Computed values

According to DFT-PBEsol, Cu2 Si1 Te4 Zn1 (Fmm2, orthorhombic) has an average volume per atom of 26.0 Å³/atom.
According to DFT-r2SCAN, As3 Ge2 Li1 (Imm2, orthorhombic) has an average volume per atom of 23.0 Å³/atom.